Compound  Case  Theory  Remark  Isotropic ¹¹⁵In hyperfine coupling a [MHz]  Axial ¹¹⁵In hyperfine coupling b (A∥ = a + 2b) [MHz]
bixbyite In₂O₃  Zn–F defect pair (Zn_In–Fᵢ), charge -1, spin 1/2, on the In site with 6 O at a mean 2.18 Å, about C1 symmetry, nucleus: In with 6 O at 2.11 to 2.24 Å, 3.53 Å from the atom with the most spin  HSE06  the isotropic part lacks core polarization  -16.9  0.39